DFT results

C₆H₁₁NO₅ (space group #1) by r2SCAN+D3(BJ) => computed lowest direct bandgap 5.470 eV
K₄CdZnSn₂ (space group #12) by PBEsol (remark: doubtful: the gap is so narrow that the bands may be crossed or inverted) => computed lowest direct bandgap 0.421 eV
Mg₂Zn₂TeS₃ (space group #8) by LDA+U => computed lowest direct bandgap 1.542 eV
C₆H₁₄N₄O₄S₂ (space group #2), at 1 GPa by PBE0-1/3 => computed lowest direct bandgap 5.163 eV
Al₂Ti₂O₇ (space group #15), +2.25% uniaxial strain along [001] by HSE12 => computed lowest direct bandgap 6.078 eV
K₂PbAs₂ (space group #72) by HSE06 => computed lowest direct bandgap 1.203 eV
SnSi₅ (space group #21) by PBEsol0 => computed lowest direct bandgap 1.538 eV
α-NbO₂ by DSH => computed lowest direct bandgap 1.699 eV